Calculated properties

We ran DFT-HSE06 on MnCl2 (manganese dichloride) in C2/m (-3% biaxial strain in the (001) plane, other dimensions held) and found that its maximum local spin moment is 4.448 Bohr magnetons.